Calculated properties

## tetragonal SnZrMg in P4/nmm
DFT (PBEsol) results
volume: 21.7 Å^3/atom

## Zr2Ta3Ge4 in P21/c, (100) surface, 13.0 Å film
r2SCAN+SOC results
average DOS within approximately ±0.2 eV of the Fermi level: 0.392 states/eV per atom

## Mn3Sn in P63/mmc, (10-10) surface, 4.6 Å film
DFT (LDA) results
calculated E_gap: 0.00 eV

## orthorhombic PdTl2Cl3Br in Amm2, zinc at the thallium position, 1/8 substitution
DFT (r2SCAN) results
length of lattice vector a: 4.131 angstrom
unit-cell parameter b: 10.48 angstrom
lattice parameter c: 9.997 angstrom
doped-site bond distance d_avg, averaged over the 8 nearest neighbours: 3.294 angstrom
relative change in mean atomic volume: -2.924 %

## D019 Co3W in P6_3/mmc, aluminum at the cobalt position, 1/18 substitution
DFT (r2SCAN) results
average DOS within approximately ±0.4 eV of the Fermi level: 0.615 states/eV per atom
spin polarization near EF: 6.68 %
net magnetic moment of the simulation cell (spin only): 8.099 Bohr magnetons
largest on-site spin moment: 1.009 Bohr magnetons

## Rb2PtTe2 in C2/m, Li substituting for Pt, 1 in 7
r2SCAN+rVV10 results
largest on-site spin moment: 0.080 Bohr magnetons

## B2 PdCu in Pm-3m, Rh substituting for Pd, 1 in 16
DFT (r2SCAN) results
remark: doubtful: the average over energy may be far from the value at the Fermi level itself, and can even change the other way
average DOS within approximately ±0.4 eV of the Fermi level: 1.057 states/eV per atom

## W3Mo2S5Se5 in Cm, sheet, 2 layers
r2SCAN+D3(BJ)-ATM results
remark: doubtful
ionization potential (IP): 5.25 eV

## AlCrMgO4 spinel in Imma
DFT (r2SCAN) results
formation energy per atom: -2.69 eV atom⁻¹

## Ga3Bi in P63/mmc, (0001) surface, 6.9 Å film
r2SCAN-L results
remark: doubtful: it includes the strain energy of another functional's geometry
surface formation energy: 0.30 J/m²

## orthorhombic magnesium telluride in Pmmn, (010) slab, 7.0 Å thick film
LAK results
electron affinity: 2.97 eV

## scandium aluminate perovskite, selenium at the aluminum position, 1/8 substitution
TASK results
net magnetic moment of the simulation cell (spin only): 1 Bohr magnetons
largest on-site spin moment: 0.440 Bohr magnetons

## IrLa2, (10-10)-oriented film, approx. thickness 11 Å, Ce instead of the outermost La
LDA (VWN) results
average DOS within approximately ±0.2 eV of the Fermi level: 3.322 states/eV per atom
spin polarization near EF: 67.77 %
largest on-site spin moment: 0.818 Bohr magnetons

## ZrPd2Cu in Pmmn, Hf substituting for Zr, 1 in 8
DFT (r2SCAN) results
average DOS within approximately ±0.4 eV of the Fermi level: 0.405 states/eV per atom

## trigonal VMg2I6 in P-31m, neutral iodine antisite on the magnesium site, periodic cell with 27 atoms
rVV10 results
remark: doubtful: the moment doesn't fit the electron count, so bands are partly filled on this k-mesh
net magnetic moment of the simulation cell (spin only): 9 Bohr magnetons
largest on-site spin moment: 2.664 Bohr magnetons

## CoPtCu2 in I-4m2
DFT (r2SCAN) results
remark: doubtful: the run may have ended in a false, metastable or unconverged electronic or spin state
formation energy per atom: -0.02 eV atom⁻¹